With PBEsol, we obtain for SrRu2Ga2 [I4/mmm] a formation enthalpy of -0.17 eV atom⁻¹.

With PBEsol, we obtain for Pb3GeS2SeTe [I4mm] a formation enthalpy of -0.37 eV atom⁻¹.

With PET-OMat-S (machine-learned potential), we obtain for In₈Al₂P₈BiSb [Pm] a formation enthalpy of -0.20 eV atom⁻¹.

Calculations on Cd₄SnSe₂Te₃ [R3̄m] with PBEsol yield a formation enthalpy of -0.34 eV atom⁻¹.